{"formula": "CoGeO3(OH)", "sg": "Pm, no. 6", "case": "nonmagnetic calculation", "xc": "r²SCAN", "shear modulus [GPa]": 145, "Young's modulus (Y) [GPa]": 352}
{"formula": "BaMnCl6", "sg": "R-3", "xc": "PBE", "max. atomic moment [Bohr magnetons]": 2.73, "magnetic polarization J [T]": 0.00, "ferromagnetic stabilization energy relative to the lowest competing magnetic order [meV per magnetic atom]": -3}